Calculated properties

Calculations on the reaction Ru(tmm)(CO)3 → C7H5O3Ru* + H* (by C-H scission; Ru(tmm)(CO)3 = tricarbonyl(trimethylenemethane)ruthenium) at a full inhibitor layer of aniline (bound by aniline → C6H6N* + ½ H2; 2.0 per nm²) on clean W(110) surface (1.48 nm² supercell, gas pressure 10 Pa) with transition-state theory on optB88-vdW//r2SCAN+rVV10 (remark: not checked against measurements; with estimated vibrations) yield a Arrhenius activation energy of the reaction from the adsorbed state (250 °C) of 3.45 eV, a log10 of the rate constant of the reaction from the adsorbed state in s⁻¹ (250 °C) of -20.1 and a log10 of the reaction probability per collision (250 °C) of 0.0.

Calculations on the band of the Si-H stretch of SiH bonded to three Si (4 modes per cell) at the reacting site before the step Si-H* + SiCl4 → Si-SiCl3* + HCl on Si(100)-(2×1), with one H on each dimer atom (1.2 nm² cell) with PBEsol yield a mean length of the stretching bonds of 1.506 Å.

Calculations on L12 zirconium trialuminide (Pm-3m) with RPBE (remark: not checked against measurements) yield a squared Drude plasma energy of 43.5 eV².

With ωB97M-V//ωB97X-D3(BJ), we obtain for the fragmentation [RuCl]⁺ → [Ru]⁺ + Cl (gas phase) (remark: not checked against measurements; includes a large, rough spin-orbit shift; an atom's spin-orbit lowering may be too small) a dissociation energy at 0 K of 2.52 eV.

With PBEsol ΔSCF on r2SCAN+rVV10 geometries, we obtain for an N atom (in C6H18N3Zr; bonded to 2 C and Zr; one of 3 alike) of the adsorbed product of the step O-H* + Zr(NMe2)4 → O-Zr(NMe2)3* + HNMe2 on hydroxylated α-Al2O3(0001) termination with 15.3 μ-OH/nm² (surface coverage 0.73 nm⁻²) (remark: not checked against measurements; the product may have lower forms) a core-level N 1s binding-energy shift (relative to N bonded to 2 C and Zr in gaseous Zr(NMe2)4) of -1.46 eV.

Calculations on the reaction Ru(PhEt)(Et-chd·H)* + H2 → RuH(PhEt)* + Et-chd·H2 on methylated amorphous SiO2 (a model of SiOCH), with 2.8 Si-CH3 and 1.4 OH per nm², carrying the product of O-H* + Ru(PhEt)(Et-chd) → O-Ru(PhEt)(Et-chd·H)* (1.45 nm² cell, gas at 10 Pa) with transition-state theory on ωB97M-V//r2SCAN+rVV10 (remark: not checked against measurements; a higher saddle may lie on the way; a lower path may exist; an unconfirmed saddle; its electronic state is in doubt; one patch of a glass that a learned potential made; the slab may have a lower form; with estimated vibrations) yield a log10 of the net rate per site in s⁻¹, ignoring competing reactions (150 °C) of -14.2, a log10 of the net rate per site in s⁻¹, ignoring competing reactions (250 °C) of -11.0, a log10 of the net rate per site in s⁻¹, ignoring competing reactions (350 °C) of -8.7 and a log10 of the net rate per site in s⁻¹, ignoring competing reactions (450 °C) of -7.1.

With LAK on r2SCAN geometries, we obtain for an O atom (neighbours Ga at 1.86 Å (which has 4 O), Zn at 2.04 Å (4 O), In at 2.21 Å (5 O), In at 2.61 Å (4 O); 4.44 Å from the defect) at an O vacancy holding one H (charge 0; as H on metal; the missing O was bonded to 1 In, 1 Ga and 1 Zn; nearest metals Ga at 1.8 Å, Zn at 1.9 Å, In at 2.7 Å, Zn at 3.0 Å and Zn at 3.3 Å) in non-crystalline In–Ga–Zn oxide with [In]:[Ga]:[Zn] = 2:1:2 (remark: not checked against measurements; a learned potential made the glass; it may ionize in a larger cell; this form is never the stable one in HSE06) an isotropic ¹⁷O hyperfine coupling of -111 MHz, a principal ¹⁷O hyperfine value (smallest in size) of -103 MHz, a principal ¹⁷O hyperfine value (middle in size) of -104 MHz and a principal ¹⁷O hyperfine value (largest in size) of -125 MHz.

Calculations on the reaction Li(NMe3)* + F* → Li vacancy + LiF(NMe3)(g) at a top Li atom (originally bonded to 5 F) on LiF(100) (1.18 nm² cell) with HSE06-D3(BJ)//r2SCAN+rVV10 (remark: not checked against measurements) yield a desorption energy of the etch product of 4.01 eV.

Calculations on one Cu atom on freestanding single-layer graphene hosting a DV(555-777) defect with HSE06+rVV10 on r2SCAN+rVV10 geometries (remark: the same calculation in r2SCAN+rVV10 missed its lab check) yield a binding energy (at its deepest site, against the free atom, positive if bound) of 1.60 eV, an energy relative to the free atom (at the transition state for passing through) of 2.54 eV, an energy relative to an adatom on the pristine sheet (at its deepest site) of -1.35 eV and an energy relative to an adatom on the pristine sheet (at the transition state for passing through) of 2.80 eV.

With PBE0-D3(BJ)//ωB97X-D3(BJ), we obtain for the ionizing collision of an electron with a free HOCH2CH2OH molecule producing HOCH2CH2O + H⁺ + 2e (parent molecule: ethylene glycol) a thermochemical threshold energy at 0 K of 17.86 eV.

Calculations on a gallium-site vacancy paired with the hydrogen interstitial (V(Ga)–H(i)) in gallium arsenide (GaAs) (charge -1, spin 1/2, about Cs symmetry, nucleus: As with 4 Ga at 2.45 to 2.47 Å, 4.15 Å from the atom with the most spin, mean of 2 alike) with r2SCAN on HSE06 geometries (remark: probably depends on the cell's size; the isotropic part lacks core polarization; in a test radical the isotropic part was over 25% off the all-electron value) yield an isotropic ⁷⁵As hyperfine coupling a of 8.70 MHz and an axial ⁷⁵As hyperfine coupling b (A∥ = a + 2b) of 9.30 MHz.

With optB88-vdW//r2SCAN+rVV10, we obtain for the reaction WCl5 → WCl4* + Cl* (with one of the surface's O pulled off it and onto the W, so that the unit has no bond to the surface) on Cu2O(100) with 5.6 bridging OH/nm² (model of native copper oxide) (1.43 nm² supercell) (remark: r2SCAN+rVV10 missed its lab check on barriers; a lower path may exist) a transition-state energy (relative to the separated reactants) of -1.52 eV.